Mo$_4$PtNi (space group P2/m) / SG4 / theoretical electronic band gap 0.00 eV
SiTe (space group Cmc21) / SCAN0 / theoretical electronic band gap 1.79 eV; vs expt.: SiTe (amorphous): optical gap 1.24 eV (mobility edge to mobility edge transition, pump-probe reflectivity)